Simulation summary

Crystal & Symmetry & System & Theory & Remark & Result \\
\hline
HfMoN & P4/nmm & (100) surface, 9.5 Å film & HSE06 & doubtful: it includes the strain energy of another functional's geometry & surface energy 3.3 J/m2 \\
Zr$_{3}$HfTi$_{2}$GeSi$_{2}$ & Amm2 & - & PET-MAD-S 1.6 (machine-learned potential) & - & formation energy -0.8 eV/atom \\
SnAs & - & (10$\bar{1}$0)-oriented film, about 10 Å thick, with Au for the outermost As & PBEsol & doubtful & density of states within about 0.2 eV of the Fermi level 0.288 states/eV per atom \\
Zn$_{3}$In & - & (001)-oriented film, about 8 Å thick & PBEsol & - & work function 4.4 eV \\